Simulation summary

Task: estimate the HSE06 hybrid DFT result for Ca substituting for Mg (next to 1 Al, 4 Cu and 8 Mg) in Mg2CuAl (space group P4mm) (1 in 16).
Answer: density of states within about 0.4 eV of the Fermi level 0.272 states/eV per atom

Q: What does HSE12 give for the (110) surface of Mn3Co (space group P4/mmm, #123) (thickness t = 3.9 Å)?
A: The net moment is 3.62 μB per atom.

Task: estimate the HSE06 hybrid DFT result for aluminum on the mercury site (Al_{Hg}) in β-mercury tetraborate (1 in every 4 substituted) (remark: doubtful: it includes the strain energy of another functional's geometry).
Answer: substitution energy -3.52 eV

Task: estimate the DFT (PBEsol) result for cadmium on the copper site (Cd_{Cu}) (site 1 of 2) in kesterite copper zinc germanium sulfide (space group I-4, #82) (1 in every 8 substituted).
Answer: substitution energy 0.77 eV